First-principles data

ωB97M-V/SMD//B3LYP-D4 gives neutral Ge–Si bond hydrolysis in Ge(GeH3)(SiH3)(OH)–SiH3 (SiGe cluster model) in water (direct mechanism in pure water, no adduct, 3 extra explicit H2O) (remark: this method missed its lab check; ωB97M-V's barriers for Ge and SiGe are far above those from measured etch rates) a Gibbs energy barrier at 25 °C (largest rise from the reactants or any minimum reached first) of 165.8 kJ/mol and a log10 of the Eyring rate per bond in s⁻¹ (25 °C, in pure water) of -16.2.
r²SCAN predicts that hafnium-site silicon next to a vacant hafnium site in monoclinic hafnium(IV) oxide (charge -4, C1 symmetry, atom: the defect's Si, with 4 O and 1 Hf as neighbours) has an on-site force constant (stiffest axis, with all other atoms held) of 62.4 eV/Å², an on-site force constant (middle axis, with all other atoms held) of 45.7 eV/Å² and an on-site force constant (softest axis, with all other atoms held) of 26.3 eV/Å².
PBEsol on rescaled r2SCAN geometries gives cleavage along the (110) plane of lithium fluoride (LiF) (No. 225) (interlayer spacing 1.41 Å at the cut, mixed Li/F termination on both faces) (remark: not checked against measurements) a relaxed work of separation (both faces together, in the 1×1 cell) of 1.673 J/m², a rigid work of separation (both faces together, unrelaxed) of 1.887 J/m² and a peak traction (in rigid separation, estimated at r2SCAN's peak opening) of 13.6 GPa.
r²SCAN predicts that polar orthorhombic (Pca21) ZrO2 with Al on 6.25% of the cation sites and compensating vacancies on 1.56% of the O sites, with the dopants filling adjacent cation planes in turn, normal to the polar phase's b axis (stress-free, Zr30Al2O63 cell) has a mean static permittivity (at fixed strain) of 27.7, a static permittivity along the long axis a (at fixed strain) of 20.5, a static permittivity along b (at fixed strain) of 29.0 and a static permittivity along the polar axis c (at fixed strain) of 33.8.
RPBE//rev-vdW-DF2 predicts that OH adsorbed on Mo/N-terminated β-Mo2N(001) (remark: the same calculation in rev-vdW-DF2 missed its lab check) has a formation energy (against H2O(g) and H2(g)) of -0.53 eV.
r²SCAN predicts that an O atom (bonded to 2 Ga and 1 Zn; 2.64 Å from the defect) at interstitial H (charge -1; as H on metal; nearest metals Zn at 1.7 Å, In at 2.2 Å, In at 2.2 Å, Ga at 2.9 Å and In at 3.3 Å) in reduced-density amorphous InGaZnO4 (ρ = 4.75 g cm⁻³) (remark: not checked against measurements; a learned potential made the glass; usually not the lowest form at this charge; includes a lasting rearrangement of the glass; without the cell's charged background, about 0.2 eV higher per unit of positive charge; with the core hole its sign may differ) has an initial-state O 1s binding-energy shift (relative to its element's mean in the defect-free film) of -0.60 eV and an initial-state O 1s binding-energy shift (relative to the same atom without the defect) of -0.20 eV.
r²SCAN predicts that Sc on Ta's site in Ta (Im-3m) has a relaxation volume (216-site supercell) of 3.8 Å³, a distance from the defect atom to the nearest Ta atom of 2.93 Å and a Bader charge of the Sc defect atom of 1.36 e.
r²SCAN gives an O atom (bonded to 2 In, 1 Ga and 1 Zn; 3.78 Å from the defect) at interstitial H (charge +1; as a hydroxyl; nearest metals Zn at 2.4 Å, In at 2.6 Å, Ga at 2.7 Å, In at 3.1 Å and In at 3.1 Å) in non-crystalline In–Ga–Zn oxide with [In]:[Ga]:[Zn] = 3:1:1 (remark: not checked against measurements; a learned potential made the glass; without the cell's charged background, about 0.2 eV higher per unit of positive charge; with the core hole its sign may differ) an initial-state O 1s binding-energy shift (relative to its element's mean in the defect-free film) of 0.55 eV and an initial-state O 1s binding-energy shift (relative to the same atom without the defect) of 0.33 eV.
GGA-PBEsol gives the α-MoO3(010)-supported Ru_5 cluster (bare support) (unreacted with the surface) (remark: the same calculation in r2SCAN+rVV10 missed its lab check; may include a change of the surface itself; an atom lies within the surface) an energy of the heaped or upright form less the flat-lying form of 0.86 eV.
r2SCAN+rVV10 predicts that an inhibitor layer of benzotriazole (bound by benzotriazole → C6H5N3*) on clean Ru(0001) surface (in-plane cell area 1.57 nm², areal density of 0.6 molecules/nm²) has a work function of 4.45 eV.
harmonic transition-state theory on rev-vdW-DF2 gives the reaction MoO(acac)2* → MoO(acac)* + acac* on Mo(321) (acac: acetylacetonate) (remark: this method missed its lab check on barriers) a log10 of the forward rate constant in s⁻¹ (200 °C) of 5.9, a log10 of the forward rate constant in s⁻¹ (300 °C) of 7.1, a log10 of the forward rate constant in s⁻¹ (400 °C) of 8.0 and a log10 of the backward rate constant in s⁻¹ (300 °C, per site at unit coverages) of -5.2.
r2SCAN+rVV10 gives wurtzite GaN alloyed with Zn and Si at 8.33% and 8.33% of the cation sites, respectively (unstressed, disorder represented by a single Ga40Zn4Si4N48 quasirandom cell) (remark: this method missed its lab check) an optical permittivity perpendicular to c of 5.35 and an optical permittivity along c of 5.54.
transition-state theory on PBE0-D3(BJ) with Lindemann falloff gives the gas-phase reaction CH3NH2 → CH2NH + H2 (remark: the same calculation in ωB97M-V missed its lab check on main-group rates) a log10 of the rate constant in s⁻¹ (300 °C, in 100 Pa of N2) of -25.0.
HSE06-D3(BJ)//r2SCAN+rVV10 gives the reaction O-H* + Mo(NtBu)2(NMe2)2 → O-Mo(NtBu)2(NMe2)* + HNMe2 (Mo(NtBu)2(NMe2)2 = bis(tert-butylimido)bis(dimethylamido)molybdenum) at a full inhibitor layer of (dimethylamino)trimethylsilane (bound by SiMe3(NMe2) + H* → SiC3H9* + C2H7N; 2.7 per nm²) on a-Al2O3 (7.2 OH/nm²) (lateral cell area: 1.11 nm²) (remark: not checked against measurements; one patch of a glass that a learned potential made; the slab has a lower form) a transition-state energy (relative to the separated reactants) of 2.16 eV, a shift of the transition-state energy by the inhibitor (inhibited less uninhibited surface, each at its best site) of 3.36 eV, a reaction energy (from the separated reactants to the adsorbed products) of 1.55 eV and a reaction energy (from the separated reactants to the separated products) of 0.82 eV.
unimolecular rate theory on r2SCAN-D4//PBE0-D3(BJ) gives gaseous TiI3 (10 Pa in 100 Pa of N2) (remark: the same calculation in ωB97M-V missed its lab check on main-group rates) a log10 of an upper bound on the total one-step unimolecular decomposition rate in s⁻¹ (100 °C) of -27.4, a log10 of an upper bound on the total one-step unimolecular decomposition rate in s⁻¹ (200 °C) of -19.0, a log10 of an upper bound on the total one-step unimolecular decomposition rate in s⁻¹ (300 °C) of -13.7 and a log10 of an upper bound on the total one-step unimolecular decomposition rate in s⁻¹ (400 °C) of -10.0.
r2SCAN ΔSCF on r2SCAN+rVV10 geometries gives a Si atom (bonded to 2 H and I, and to N of the surface) of intact adsorbed SiH2I2 on a-Si3N4 with 4.3 NH2/nm² and 4.3 NH/nm² (0.86 nm⁻² coverage) (remark: its lab check passed, but had no case like this; one small patch, and a learned potential made the glass; the surface is metastable, as it has a lower form; partly dissociated, with a bond stretched by over 18%) a core-level Si 2p3/2 binding energy (from the vacuum level of the adsorbate-free surface, calibrated to one measured line) of 105.17 eV, a core-level Si 2p3/2 binding-energy shift (relative to the substrate's own line) of -0.06 eV, an initial-state part of the Si 2p3/2 shift (relative to the substrate's own line) of 0.12 eV and a final-state (screening) part of the Si 2p3/2 shift (relative to the substrate's own line) of -0.18 eV.
r2SCAN+rVV10 gives the etch step (*Ge)(*GeH)(*Si)Si(OH) + H2O(g) + H2O(g) → (*Ge)(*Si)Si(OH)2 + *GeH2 + H2O(g) (H2O breaking the Si-Ge dimer bond, with a second H2O as the proton's relay) on (OH + H)/Si0.5Ge0.5(100) (one Si–OH and one Ge–H per dimer, alternate sides of the row) (Si site with initial bond lengths Si–O 1.66 Å, Si–Si 2.36 Å, Si–Ge 2.40 and 2.46 Å, cleavage of the 2.46 Å bond, 1.22 nm² surface cell) (remark: not checked against measurements; one random arrangement of the alloy) a co-adsorption energy of both molecules before reaction (negative if bound) of -1.30 eV, a reaction energy (from the separated reactants to the separated products) of -1.10 eV, a reaction energy (from the separated reactants to the adsorbed products, before desorption) of -1.73 eV and a desorption energy of the gaseous product of 0.63 eV.
LC-ωPBE-D3(BJ)/SMD//B3LYP-D4 gives ethylenediamine-promoted Si–O bond hydrolysis of the SiO2 cluster model SiF3-OSi(OH)3 in water (1 M etchant, 3 more waters treated explicitly, associative channel) (remark: this method missed its lab check) a Gibbs energy of the reactant complex relative to the separated reactants (25 °C) of -11.1 kJ/mol, a Gibbs energy of the first transition state relative to the separated reactants (Si-O forms, 25 °C) of 2.4 kJ/mol, a Gibbs energy of the first intermediate relative to the separated reactants (adduct, 25 °C) of -17.4 kJ/mol, a Gibbs energy of the second transition state relative to the separated reactants (2 H transfers, 25 °C) of -11.1 kJ/mol, a Gibbs energy of the second intermediate relative to the separated reactants (adduct, 25 °C) of -68.1 kJ/mol and a Gibbs energy of the third transition state relative to the separated reactants (Si-O forms and H transfer, 25 °C) of -28.3 kJ/mol.
ωB97M-V/SMD//B3LYP-D4 predicts that the aqueous cleavage of the Si-Si bond of Si(OH)3-SiH2OH (a cluster model of silicon) by water (3 further explicit waters, in pure water, associative path) (remark: this method missed its lab check; the change with temperature is unreliable) has a Gibbs energy barrier at 80 °C (largest rise from the reactants or any minimum reached first) of 117.3 kJ/mol, a log10 of the Eyring rate per bond in s⁻¹ (80 °C, in pure water) of -4.5, a Gibbs energy barrier at 160 °C (largest rise from the reactants or any minimum reached first) of 133.2 kJ/mol and a log10 of the Eyring rate per bond in s⁻¹ (160 °C, in pure water) of -3.1.
RPBE//r2SCAN+rVV10 predicts that the reaction HF(g) → F(surface) + 1/2 H2(g) on F-adsorbed TiN(100) (θ = 22.4 F/nm², initially adsorbate-free surface) (lateral cell area of 0.71 nm²) (remark: not checked against measurements; a rebuilt layer, which a real surface needn't reach; the slab may be too thin) has a mean reaction energy (from zero up to this coverage) of -0.83 eV.
HSE predicts that interstitial cobalt (Co_i) diffusion in bixbyite diindium trioxide (No. 206) (path: the lowest for long-range travel, charge +2) (remark: a rival form or path lies close; the supercell may bias an open shell's anisotropy; not checked against measurements) has a slope of the migration barrier with tensile biaxial strain in the (001) plane (minimum over orientations) of -106 meV/%, a slope of the migration barrier with tensile biaxial strain in the (001) plane (maximum over orientations) of -33 meV/%, a slope of the migration barrier with tensile strain under uniaxial stress along [110] (minimum over orientations) of -82 meV/% and a slope of the migration barrier with tensile strain under uniaxial stress along [110] (maximum over orientations) of 46 meV/%.
ωB97M-V//ωB97X-D3(BJ) gives the gas-phase dissociation AlMe2(OH)⁻ → AlMe(OH)⁻ + CH3 (remark: not checked against measurements; the ion is at best metastable) a dissociation energy at 0 K of 2.28 eV.
GGA-PBEsol gives the band of the bend of OH bonded to Si (one mode per cell) at the reacting site after the step O-H* + HfCl4 → O-HfCl3* + HCl on Si(100)-2×1 saturated with one OH and one H per dimer (OH groups aligned on one side of the row) (lateral cell size 1.2 nm²) (remark: the product may have lower forms) a harmonic wavenumber of 835 cm-1.
rev-vdW-DF2 predicts that isolated Ca atom on substrate-free 1H-NbS2 single layer with a through-thickness S divacancy, one S atom missing from each face at the same lateral site (adatom at its adsorption site, supercell with 46 sheet atoms) has a work function (on the atom's side) of 5.02 eV.
HSE gives ruthenium in an interstitial position in wurtzite indium mononitride (No. 186) (remark: an unsure finite-size correction; a lower state may be missing; less sure for a partly filled d or f shell; this method missed its lab check) a transition level above valence band (+3/+2) of 0.36 eV and a transition level below conduction band (+3/+2) of 0.32 eV.
r²SCAN gives LuPdIn (No. 189) (r2SCAN-optimized geometry) a ballistic conductance per area (across the (0001) plane) of 0.634 ×10¹⁵ S/m², a ballistic conductance per area (across the (10-10) plane) of 0.350 ×10¹⁵ S/m², a ballistic conductance per area (across the (11-20) plane) of 0.358 ×10¹⁵ S/m² and a ballistic conductance per area (across the (10-11) plane) of 0.619 ×10¹⁵ S/m².
transition-state theory on ωB97M-V//r2SCAN+rVV10 predicts that tricarbonyl(2,3-dimethylbutadiene)ruthenium adsorbed on a full inhibitor layer of bis(dimethylamino)dimethylsilane (bound by SiMe2(NMe2)2 + H* → SiC4H12N* + C2H7N; 2.1 per nm²) on a-SiO2 (4.1 OH/nm²) (lateral cell area: 1.45 nm²) (remark: not checked against measurements; one patch of a glass that a learned potential made; the slab has a lower form; with estimated vibrations) has a Arrhenius activation energy of molecular desorption (250 °C) of 0.70 eV, a log10 of the rate constant of molecular desorption in s⁻¹ (150 °C) of 10.1, a log10 of the rate constant of molecular desorption in s⁻¹ (250 °C) of 11.7 and a log10 of the rate constant of molecular desorption in s⁻¹ (350 °C) of 12.8.
GGA-PBEsol gives a two-dimensional GeS monolayer with the SnS-type lattice (at -2% strain along the zigzag axis with the other axis held, in a form with the cell's two metals shifted opposite ways, on the polar form's lattice) (remark: not checked against measurements) an energy relative to the polar form of 96.47 meV per 4-atom cell.
DD-PBE0 on HSE06 geometries gives oxygen-site nitrogen next to a vacant gallium site in monoclinic gallium sesquioxide (charge +3, spin 1/2, on the Ga site with 4 O at a mean 1.84 Å and the O site with 3 Ga at a mean 1.91 Å, about Cs symmetry, nucleus: Ga with 4 O at 1.83 to 1.86 Å, 5.49 Å from the atom with the most spin) a quadrupole coupling eQVzz/h of ⁶⁹Ga of 17.8 MHz and a net spin on the atom (in its Voronoi cell) of 0.001 electrons.
optB88-vdW on rev-vdW-DF2 geometries gives an ordered monolayer of the phosphonic acid C18H39O3P (R-PO(OH)2 → RPO3* + H2, R = octadecyl) on bare Cu(100) surface (Γ = 5.26 molecules nm⁻², 2/cell) (remark: this kind of calculation missed its lab check; such changes were mostly too negative; noisy by about 0.05 eV) a change in work function on coating of 0.37 eV.
PBEsol on r2SCAN geometries gives O on N's site (4.3 Å into the electrode from the electrode's outer plane; nearest its centre are O at 0.0 Å, Ti at 2.2 Å and Ti at 2.2 Å) in a stack of amorphous HfO2 capacitor with TiN(001) electrodes and 5.2 excess O atoms per nm² (remark: atoms' shifts narrowly missed their lab check; one small model of the interface; the stack has a lower, rebuilt form) an initial-state Ti 2p binding-energy shift caused by the defect (mean over 4 atoms 2.2 Å from the defect's centre, the lower in value of 2 sorts there) of 0.02 eV, an initial-state Ti 2p binding-energy shift caused by the defect (mean over 2 atoms 2.2 Å from the defect's centre, the higher in value of 2 sorts there) of 0.15 eV and an initial-state N 1s binding-energy shift caused by the defect (mean over 10 atoms 3.0 Å from the defect's centre) of 0.06 eV.
HSE06 (relaxed in HSE06) gives O interstitial in amorphous In-Ga-Zn-O (In:Ga:Zn = 3:2:1) (site optimized at q = 0 to a peroxide unit, with In neighbors 2.12 and 2.18 Å from one O and 2.19 and 2.25 Å from the other) (remark: a learned potential made the glass; not checked against measurements, and a related check on crystals missed; the RPA puts such levels lower in energy; one site in one model) a transition level below conduction band (0/-2) of 0.63 eV.